Simulation summary

With the study of adsorption in HSE06+D4 (starting from r²SCAN's structures), we obtain for the (01-11) surface of A-type Pr2O3 [P-3m1] a H adsorption energy (HSE06+D4) of 0.862 eV. Calculations on a Rh dopant on a Hf site in Hf(CN2)2 (hafnium carbodiimide) [Pbcn] with r²SCAN, against HSE06's band edges yield a donor energy level below the bottom of the conduction band of 3.37 eV, an acceptor charge transition level referenced to the VBM of 1.07 eV, a depth of the deepest CTL from the closest band edge of 1.07 eV, a defect PL peak position of 2.34 eV and a classical carrier capture barrier ΔEb of 3.11 eV. With r²SCAN, we obtain for SrSi7As10 [P1] a ΔEf of -0.2 eV per atom. With r²SCAN+rVV10, we obtain for Sm2TlTe [Cmcm] (remark: 4f moments left out) a magnetization M of 0.0 μ_B/atom.